DFT results

With r²SCAN+D3(BJ), we obtain for NbS8SnZr2 (space group P2/m, monoclinic) an incompressibility of 39 GPa.
With GGA-PBEsol, we obtain for CsAlTe2 (space group C2/c) an incompressibility of 12 GPa.
With PET-MAD-S 1.6 (machine-learned potential), we obtain for Cu3PTe4 (space group I-42m, tetragonal) an incompressibility of 57 GPa.
Calculations on AlCrPt6 (space group P4/mmm, tetragonal) with MACE-MPA-0 (machine-learned potential) yield an incompressibility of 233 GPa.